First-principles data

| Compound | Space group | System | Method | Result |
|---|---|---|---|---|
| nickel disilicide | Fm-3m, no. 225 | (001) biaxial strain, ε = -1% | GFN1-xTB (tight binding) | wavenumber of the lowest-lying optical phonon at the Brillouin zone centre (negative if imaginary) 150.3 cm-1 |
| Ca3CuSn2 | P4/mmm, no. 123 | - | PBEsol | wavenumber of the lowest-lying optical phonon at the Brillouin zone centre (negative if imaginary) 58.10 cm-1 |
| Ga6N2P3As | P3m1, no. 156 | (0001) biaxial strain, ε = +2% | r2SCAN | wavenumber of the lowest-lying optical phonon at the Brillouin zone centre (negative if imaginary) 47.17 cm-1 |
| TaVSn | Imma, no. 74 | - | HSE06 | wavenumber of the lowest-lying optical phonon at the Brillouin zone centre (negative if imaginary) 63.62 cm-1 |
| HfCoNiSi3 | R3m, no. 160 | (0001) biaxial strain, ε = -0.5% | PET-OMAD-S (machine-learned potential) | wavenumber of the lowest-lying optical phonon at the Brillouin zone centre (negative if imaginary) 114.1 cm-1 |
| ordered ZnS0.75Se0.25 | P-4m2, no. 115 | at p = 16 GPa | HSE06 | wavenumber of the lowest-lying optical phonon at the Brillouin zone centre (negative if imaginary) 49.26 cm-1 |
| LiLaTe2 | P-3m1, no. 164 | - | PET-OMat-S (machine-learned potential) | wavenumber of the lowest-lying optical phonon at the Brillouin zone centre (negative if imaginary) 78.42 cm-1 |
| Rh2Ge | P-62m, no. 189 | - | PET-OMAD-S (machine-learned potential) | wavenumber of the lowest-lying optical phonon at the Brillouin zone centre (negative if imaginary) 79.85 cm-1 |
| ScCoFeGe2 | I-4m2 | -0.75% biaxial strain in the (001) plane | MACE-MPA-0 (machine-learned potential) | wavenumber of the lowest-lying optical phonon at the Brillouin zone centre (negative if imaginary) 105.5 cm-1 |
| disodium oxide | P42/mnm, no. 136 | - | PET-MAD-S 1.6 (machine-learned potential) | wavenumber of the lowest-lying optical phonon at the Brillouin zone centre (negative if imaginary) 58.17 cm-1; lattice thermal conductivity at 300 K, averaged over x, y and z 7.261 W m-1 K-1; lattice thermal conductivity perpendicular to the c axis at 300 K 6.075 W m-1 K-1; c-axis component of the lattice thermal conductivity tensor at 300 K 9.632 W m-1 K-1; mean phonon thermal conductivity κph at 300 K, excluding phonon-isotope scattering 7.262 W m-1 K-1 |
| RbCrF6 | R-3, no. 148 | (0001) biaxial strain, ε = -2.4% | r2SCAN | wavenumber of the lowest-lying optical phonon at the Brillouin zone centre (negative if imaginary) -450.3 cm-1 |
| AsPO2F6 | P-1, no. 2 | at p = 8 GPa | r²SCAN+D3(BJ) | wavenumber of the lowest-lying optical phonon at the Brillouin zone centre (negative if imaginary) 68.17 cm-1 |